Simulation summary

1. BaSO3 (barium sulphite) in P21/m, on the lattice of BaSeO3: DFT (PBEsol) calculated smallest direct gap 4.313 eV
2. ordered Ge0.5Si0.5O2 in Cmmm, -0.8% biaxial strain in the (010) plane: MN12-SX calculated smallest direct gap 5.415 eV
3. ordered SnGe1.5Si0.5N4 in R3m, +1.5% uniaxial strain along [0001]: r²SCANh calculated smallest direct gap 2.529 eV
4. B4P2AsSb in R3m, at 3 GPa: DFT (PBEsol) calculated smallest direct gap 1.665 eV
5. Cs2LiAuF6 in I4/mmm: hybrid DFT (HSE06) calculated smallest direct gap 3.884 eV
6. SnS2 (tin(IV) sulfide) in R-3m, +1.6% biaxial strain in the (0001) plane: N12-SX calculated smallest direct gap 2.510 eV [experiment: unstrained SnS2 (CdI2 type (C6), P-3m1): smallest direct gap = 2.88 eV (direct transition, optical absorption)]
7. ordered Zn1.5Cd0.5OS in C2: HSE03 calculated smallest direct gap 1.917 eV
8. BaLaAgS3 in Cmcm: DD-r²SCANH calculated smallest direct gap 3.446 eV
9. RbK2TlBr4 in P2/m, +3.6% biaxial strain in the (001) plane: RS-DDH+SOC calculated smallest direct gap 5.740 eV
10. Rb2Li4PSb in Pmm2, on the lattice of Cs2Li4PSb: GW (G0W0 from r²SCAN) calculated smallest direct gap 1.381 eV
11. LiSr2NTe in P4/mmm: PBEsol+D3 (remark: doubtful: the gap is so narrow that the bands may be crossed or inverted) calculated smallest direct gap 0.034 eV
12. B2NP in P-4m2, +3% biaxial strain in the (110) plane: GW (G0W0 from r²SCAN) calculated smallest direct gap 2.374 eV